PBEsol run on 2H delafossite CuGaO2, (0001) in-plane biaxial strain of +3% (remark: doubtful) finished: harmonic mean of the directional hole effective masses = 3.089 m_e
PBEsol run on L12 Fe3Ga, FM finished: enthalpy of formation = -0.1 eV/atom
PBEsol run on rhombohedral Cd1 O3 Zr1 (R3c), +1.5% uniaxial strain parallel to [1-100] finished: a = 5.603 angstrom, unit cell dimension c = 14.40 angstrom, D_calc = 6.470 g/cm³, average nearest-neighbour interatomic distance = 2.089 angstrom, distance from cadmium to the closest atom in its first coordination shell = 2.220 angstrom, maximum distance from Cd to its first-shell neighbors = 2.524 angstrom
PBEsol run on monoclinic Ni1 Pt2 Si4 Ti1 (Pm), (010) in-plane biaxial strain of -1% finished: average volume per atom = 14 Å³/atom